CoNi2Al3 (P4/mmm)
functional: r2SCAN
mean ε2 over 800–2500 nm (interband only, no Drude term): 10

Ag2 Pd1 (C2/m)
functional: r2SCAN
mean Bader charge on palladium atoms: -0.16 e
mean Bader charge on silver atoms: 0.08 e

Co1 O5 Ra1 Sr2 (I4/mcm)
functional: HSE06
largest absolute integrated magnetization in any Co atomic sphere: 3.04 μ_B
largest absolute integrated magnetization in any O atomic sphere: 0.37 μ_B

Fe1 Ru1 Sc1 Si2 (I4̄m2)
functional: r2SCAN
unscreened Drude ħω_p: 2.76 eV
smallest eigenvalue of the unscreened plasma frequency tensor: 2.58 eV
lowest bulk plasmon energy: 17.81 eV
percentage of solar radiation absorbed by an opaque slab: 44 %
luminous transmittance T_lum for a 10 nm thin film: 24 %
hyperbolic bandwidth: 0.00 eV

Ni5 Zn7 Zr1 (Imm2)
functional: r2SCAN
shortest Ni–Ni distance: 2.41 Å
distance between the nearest nickel and zinc atoms: 2.41 Å
distance between the nearest zirconium and zinc atoms: 2.71 Å

Am1 Mn1 O6 Sb1 (P3̄1c)
functional: r2SCAN+U
abs(CQ) for Sb: 54.8 MHz
highest-frequency Sb NQR line: 16.3 MHz
principal EFG component Vzz at the O site: -8.31 ×10²¹ V/m²
quadrupole asymmetry parameter for oxygen: 0.53
abs(CQ) for O: 5.14 MHz
highest-frequency O NQR line: 1.47 MHz

Sb2OS2 (C2/m)
functional: r2SCAN+rVV10 shifted to the HSE06 gap
principal refractive index at 589 nm (3° from a): 3.13
refractive index at 589 nm nearly normal to the ab plane: 3.35
real part of the refractive index for E ∥ b at 589 nm: 3.58
experimental value: refractive index = 2.74 (kermesite, at 589 nm, middle principal value)

Ag2 Co1 Te6 V2 (C2/m)
functional: r2SCAN+rVV10
magnetization: 0.16 T
P(EF): 34 %

Hf3 N1 Ti1 (Pm3̄m)
functional: r2SCAN
calculated SOC-corrected band gap: 0.00 eV

Ba3Y2MoO9 (P-3m1)
functional: r2SCAN
CBM effective mass: 1.40 m0

F4 Mn1 Rb1 (P2₁/c)
functional: r2SCAN+U
E_above_hull: 0.0 meV/atom
density: 3.90 g/cc

Ag2 Sr3 Zn4 (C2/m)
functional: r2SCAN
imaginary part of the interband dielectric function at 0.5 eV: 81
imaginary part of the interband dielectric function at 0.75 eV: 32
imaginary part of the interband dielectric function at 1 eV: 20
imaginary part of the interband dielectric function at 1.25 eV: 17
imaginary part of the interband dielectric function at 1.5 eV: 15
imaginary part of the interband dielectric function at 2 eV: 7.8